Simulation summary

vitreous Y2Si2O7, reaction Si-O + NH3 → Si-NH2 + H-O of one molecule with one Si-O bond, at a representative 1.64 Å Si–O bond, with the attacked Si coordinated by 4 O, and the leaving O by 2 Si and 1 Y at 101° and 121° to that bond by r2SCAN+rVV10 (remark: not checked against measurements; a learned potential made the glass; other bonds change too; the search is unsure in glasses with a metal; includes a lasting rearrangement of the glass) → reactant complex energy with respect to the isolated molecule and the empty glass 2.17 eV
a-InGaO (In:Ga = 2:1), In atom (neighbours O at 2.14, 2.17, 2.19, 2.23, 2.30 and 2.34 Å; nearest metal In at 3.10 Å; 2.68 Å from the defect) at interstitial H (charge +1; as a hydroxyl; nearest metals In at 2.4 Å, In at 2.4 Å, In at 2.7 Å, Ga at 2.7 Å and Ga at 2.9 Å) by HSE06 on r2SCAN geometries (remark: such values missed their lab check, which had only other elements; a learned potential made the glass) → ¹¹⁵In NMR quadrupolar coupling parameter C_Q 56 MHz, η (EFG) 0.46
clean Ru(0001), band of the C-H stretch of CH bonded to two C and Co (5 modes per cell) at the reacting site after the step CoCp(CO)2 → Co(C5H5)(CO)* + CO*, 1.0 nm² per periodic cell by r2SCAN+rVV10 (remark: the product may have lower forms) → average length of the stretching bonds 1.081 Å, longitudinal Cartesian force constant between the bonded atoms 33.9 eV/Å²
Sc/Mo co-doped tetragonal HfO2 (P42/nmc) with 12.5% Sc and 6.25% Mo on the cation sites, zero external stress, random alloy modelled by one Hf26Sc4Mo2O64 SQS by r2SCAN+rVV10 (remark: the tetragonal cell is distorted, and is tetragonal only on average) → CN_eff(O) 3.2, average bond length lav of O 2.107 Å
Si dangling bond backed by Si_2O, with added OH, in the interface region of HfSiO4 on a Si(001) substrate, 0.7 Å deep in Si, interface 1, top HfSiO4/Si(001) interface by r2SCAN (remark: one site in one model; shallow levels aren't counted; a lower structure may be missing) → stable defect charge state q from VBM to CBM of Si 0.00 e
cubic Mo3Al (Pm-3n), Os_{Mo} by r2SCAN → partial charge on osmium from Bader analysis -1.99 e, μ(Os) 0 μB, trace of the relaxation volume tensor -1.6 Å3, minimum Os-Mo distance 2.50 Å, minimum Os-Al distance 2.75 Å
interstitial hydrogen just below the copper (100) surface, most favorable subsurface site in the top 2.15 Å for the most weakly adsorbed atom at a coverage of 10.2 H atoms per nm² (6 per supercell), the rest left on the surface by rev-vdW-DF2 (remark: a host atom moved far off its site; metastable, as a structure with another adatom moved lies lower) → H height above the topmost atoms of the clean surface -0.26 Å, r(H–nearest Cu) 1.72 Å, d(H–H) to the nearest other atom of the adlayer 2.89 Å, QTAIM charge of H -0.27 e
Ti(CH3CH(CH3)O)4 adsorbed on Si-terminated C54-TiSi2(111) by rev-vdW-DF2 (remark: this method missed its lab check on binding energies) → Gibbs adsorption energy within the harmonic approximation at 200 °C and 10 Pa -0.23 eV, Gibbs adsorption energy within the harmonic approximation at 300 °C and 10 Pa 0.12 eV, Gibbs adsorption energy within the harmonic approximation at 400 °C and 10 Pa 0.46 eV